crystal & space group & system & theory & remark & result \\
\hline
H-terminated Si(001)-(2×1) & - & reaction Si3H8(g) + H* → Si2H5* + SiH4(g) (exchange with a surface group; the molecule's Si atom gives one of its own H atoms to the leaving group, and takes the surface's) at a surface Ge atom next to Ge, 2.36 nm² cell & HSE06-D3(BJ)//r²SCAN+rVV10 & not checked against measurements & adsorption energy before reaction (negative if bound) -0.67 eV; reaction energy (from the separated reactants to the separated products) -0.66 eV; reaction energy (from the separated reactants to the adsorbed products, before desorption) -0.95 eV; desorption energy of the gaseous product 0.29 eV \\
the gas-phase dissociative electron attachment e⁻ + SiCl2(py) → SiCl(py) + Cl⁻ & - & py: pyridine & r²SCAN-D4//ωB97X-D3(BJ) & not checked against measurements & thermochemical threshold energy at 0 K 0.32 eV \\
rhodium monosilicide & Pnma & boron trapped by the rhodium vacancy & RPBE on rescaled r²SCAN geometries & not checked against measurements & log10 of the vacancies per host atom needed to trap half of the B (100 °C) -7.9; log10 of the vacancies per host atom needed to trap half of the B (400 °C) -4.7; log10 of the vacancies per host atom needed to trap half of the B (800 °C) -3.1 \\
TiN (100), bare & - & reaction RuCp2 → C10H9Ru* + H* (by C-H scission, on the surface's metal atoms; RuCp2 = bis(cyclopentadienyl)ruthenium) at a full inhibitor layer of pyridine (bound by pyridine → C5H4N* + ½ H2; 4.5 per nm²), less one molecule per cell,, 1.78 nm² cell, gas at 10 Pa & transition-state theory on optB88-vdW//r²SCAN+rVV10 & not checked against measurements; a higher saddle may lie on the way; from a constrained structure, not a true saddle; other bonds change too; the inhibitors move aside, over an unknown barrier; with estimated vibrations & Arrhenius activation energy of the reaction from the adsorbed state (250 °C) 3.29 eV; log10 of the rate constant of the reaction from the adsorbed state in s⁻¹ (250 °C) -18.9; log10 of the reverse rate constant in s⁻¹ (250 °C) -1.9; log10 of the reaction probability per collision (250 °C) -29.4 \\
Ru & Fm-3m & Cu on Ru's site at the intrinsic stacking fault on (111), relative to its site in the bulk & PBEsol on rescaled r²SCAN geometries (VASP) & not checked against measurements & site energy (1.1 Å from the fault's middle, in hexagonal stacking) 0.308 eV; site energy (3.2 Å from the fault's middle, in cubic stacking) 0.062 eV; site energy (5.4 Å from the fault's middle, in cubic stacking) -0.063 eV \\
bcc columbium & - & C_i, in the lowest form on its migration path & DFT-r2SCAN & the same calculation in PBEsol missed its lab check & relaxation volume 9.4 Å³ \\
the aqueous reaction CH3C(O)OOH + SiH(OH)2(SiH3) → CH3COOH + Si(OH)3(SiH3) & - & undissociated molecules at 1 mol/L in pure water, no explicit solvent & ωB97M-V/C-PCM//B3LYP-D4 & checked against only a few measurements & Gibbs energy of reaction at 25 °C -447.5 kJ/mol \\
the aqueous cleavage of the Si-Ge bond of Si(OH)3-GeH3 (a cluster model of SiGe) by OH⁻ & - & 3 further explicit waters, etchant at 1 mol/L, associative path & ωB97M-V/C-PCM//B3LYP-D4 & this method missed its lab check & Gibbs energy of the reactant complex relative to the separated reactants (25 °C) -24.7 kJ/mol; Gibbs energy of the first transition state relative to the separated reactants (Si-O forms and H transfer, 25 °C) 29.1 kJ/mol; Gibbs energy of the first intermediate relative to the separated reactants (adduct, 25 °C) -2.8 kJ/mol; Gibbs energy of the second transition state relative to the separated reactants (Si-Ge breaks, 25 °C) -4.8 kJ/mol; Gibbs energy of the second intermediate relative to the separated reactants (with the bond broken and a new group on the center, 25 °C) -56.7 kJ/mol; Gibbs energy of the third transition state relative to the separated reactants (H transfer, 25 °C) -35.8 kJ/mol \\
moly disilicide & I4/mmm & substrate-free layer, 0.59 nm thick, parallel to the (101) plane, 6 atomic layers, both faces Si-terminated and cut 0.99 Å above the next Mo layer, 300 K, current along [1-1-1] & DFT-r2SCAN & not checked against measurements & ballistic conductance per width 4.63 G₀/nm; ballistic conductance per cross-sectional area 0.605 ×10¹⁵ S/m²; ratio to the bulk's ballistic conductance per area 4.47; ratio to the bulk's conductivity (at the same constant relaxation time) 2.77 \\
Si in place of one Ti atom 1.1 Å below the Si/Ti-terminated Ti5Si3(0001) surface & - & - & RPBE on rescaled rev-vdW-DF2 geometries & the same calculation in rev-vdW-DF2 missed its lab check on pure metals & substitution energy (Si taken from solid Si, Ti returned to solid Ti) 1.74 eV; segregation energy (from the like site 3.8 Å deep, negative if this site is favored) 0.11 eV \\
monoclinic Hf0.5Zr0.5O2 (P21/c) & - & clamped to the polar phase's (101) plane at +3% biaxial strain, in its own lowest orientation, one quasi-random Hf16Zr16O64 cell & r²SCAN+rVV10 & - & mean Bader charge of Hf 2.72 e; mean Bader charge of Zr 2.68 e; mean Bader charge of O -1.35 e \\
a-Ta2O5 slab with 4.7 surface OH per nm² & - & H2 adsorbed on a full inhibitor layer of bis(dimethylamino)dimethylsilane (bound by SiMe2(NMe2)2 + H* → SiC4H12N* + C2H7N; 3.1 per nm²), 1.27 nm² cell & rev-vdW-DF2//r²SCAN+rVV10 & r2SCAN+rVV10 missed its lab check on layers' densities and losses; one patch of a glass that a learned potential made; the slab has a lower form & molecular adsorption energy (negative if bound) -0.04 eV \\
dissociation of adsorbed CH2CH into CH2C* and H* on Si-terminated TaSi2(10-12) & - & - & harmonic transition-state theory on r²SCAN+rVV10//rev-vdW-DF2 & the same calculation in rev-vdW-DF2 missed its lab check on barriers & log10 of the forward rate constant in s⁻¹ (200 °C) 3.8; log10 of the forward rate constant in s⁻¹ (300 °C) 5.4; log10 of the forward rate constant in s⁻¹ (400 °C) 6.6; log10 of the backward rate constant in s⁻¹ (300 °C, per site at unit coverages) 4.4 \\
Si44N62H26 model of a-SiN:H with 20% hydrogen content & - & one CH4 molecule, at one cell's bottleneck, in a ring of 6 Si and 6 N atoms, centred 0.89 Å from the nearest atom of the undisturbed glass, closest contact H to N 1.86 Å, at the transition state & r²SCAN+rVV10 & the glass is a bond-switching model & harmonic wavenumber of the guest with the glass held still (7th highest mode) 1340 cm-1; harmonic wavenumber of the guest with the glass held still (8th highest mode) 1300 cm-1; harmonic wavenumber of the guest with the glass held still (9th highest mode) 1160 cm-1; harmonic wavenumber of the guest with the glass held still (10th highest mode) 620 cm-1; harmonic wavenumber of the guest with the glass held still (11th highest mode) 580 cm-1; harmonic wavenumber of the guest with the glass held still (12th highest mode) 490 cm-1 \\
4H-carborundum & P6_3mc & nearest-neighbor Ga_Si–O_i pair, 4H polytype, charge +1, Cs symmetry & PBEsol at r²SCAN's lattice & - & bond length O-C (at the defect) 1.312 Å \\
clean (111) facet of Cu & - & reaction [C4H9S]* + Hf(NEtMe)4 → NEtMe* + [C4H9S]Hf(NEtMe)3* (Hf(NEtMe)4 = tetrakis(ethylmethylamido)hafnium) at a full inhibitor layer of butanethiol (bound by BuSH → C4H9S* + ½ H2; 6.1 per nm²), less one molecule per cell,, 1.48 nm² cell & optB88-vdW//r²SCAN+rVV10 & not checked against measurements; a higher saddle may lie on the way; a surface atom is drawn up, over an unknown barrier; an inhibitor lifts off the surface, over an unknown barrier; an unconfirmed saddle & transition-state energy (relative to the separated reactants) 1.09 eV; activation barrier (from the adsorbed state) 2.02 eV \\